Within PBE+D3, a freestanding sheet of 2H-lanthanum dibromide (number of layers: 2) is found to have a work function of 4.05 eV.
a (11-20)-oriented ordered InP0.5As0.5 surface (space group R-3m) (5.9-Å-thick slab) was studied in DFT (LDA), where its work function equals 4.70 eV.
The (100) surface of ZrCuSiP (space group P4/nmm) (3.6 Å film) was studied in DFT-PBEsol, where its work function equals 4.66 eV.
a (001)-oriented rock-salt zirconium carbide surface (space group Fm-3m) (14.0-Å-thick slab) was studied in DFT-PBEsol, where its work function equals 4.05 eV. Experiment gives ZrC (Fm-3m) a work function of 3.9 eV.